one H2O molecule on free-standing monolayer h-BN with a triangular 16-atom hole (ten B and six N) whose 12 rim atoms are replaced by O, the relaxed defect's two sides differ, and one is called the upper, in its well within the opening; r2SCAN+rVV10; height of its centre of mass above the sheet's mid-plane 1.34 Å; in-plane distance from the molecule's centre of mass to the defect centre 2.15 Å; angle between the line from the molecule's O to the mean of its H and the normal that points away from the sheet 169 degrees; net Bader charge on the molecule -0.02 e; minimum molecule–sheet distance d(H_mol–O_sheet) 2.10 Å; longest O–H bond in the molecule 0.967 Å